Simulation summary

Crystal	System	Method	Remark	Result
(101) surface of α-cristobalite SiO2 with a single-silanol density of 4.9 nm⁻²	O atom (in C2H7HfO3Zn; bonded to H and Hf; accepting an H bond from O) of the adsorbed product of the step Hf-O-H* + ZnEt2 → Hf-O-ZnEt* + C2H6 (earlier: HfCl4 binds at O-H and loses Cl as HCl, then H2O replaces the grafted group's Cl with OH, releasing HCl (three times)), surface coverage 0.61 nm⁻²	PBEsol ΔSCF on r²SCAN+rVV10 geometries	its lab check passed, but had no case like this; the product may have lower forms	binding energy Eb of the oxygen 1s level with respect to the vacuum level of the surface without adsorbates (calibrated to one measured line) 537.75 eV; EB(O 1s) − EB(substrate O 1s) -0.19 eV
OH-terminated amorphous HfO2 (6.7 OH nm⁻²)	O atom (in CHO2; bonded to C, and to Hf of the surface; one of 2 alike) of reacted HCOOH (split into CHO2 (on Hf) and H (on O)), surface coverage 0.84 nm⁻²	r²SCAN ΔSCF on r²SCAN+rVV10 geometries	its lab check passed, but had no case like this; one small patch, and a learned potential made the glass; other products may be lower	binding energy Eb of the oxygen 1s level with respect to the vacuum level of the surface without adsorbates (calibrated to one measured line) 536.32 eV; EB(O 1s) − EB(substrate O 1s) 1.97 eV; initial-state term of ΔEB(O 1s) relative to the substrate line 0.90 eV; screening component of the substrate-referenced oxygen 1s binding-energy shift 1.07 eV
OH-terminated amorphous Al2O3 (7.2 OH nm⁻²)	surface O atom (bonded to H and Al, and to Zn of the adsorbate; 0.2 Å below the adsorbate-free surface's top heavy atom) beside reacted ZnEt2 (split into C2H5Zn (on O) and C2H5 (on Al)), surface coverage 0.45 nm⁻²	HSE06 ΔSCF on r²SCAN+rVV10 geometries	its lab check passed, but had no case like this; one small patch, and a learned potential made the glass; the surface is metastable, as it has a lower form; other products may be lower	binding energy Eb of the oxygen 1s level with respect to the vacuum level of the surface without adsorbates (calibrated to one measured line) 537.18 eV; EB(O 1s) − EB(substrate O 1s) 1.19 eV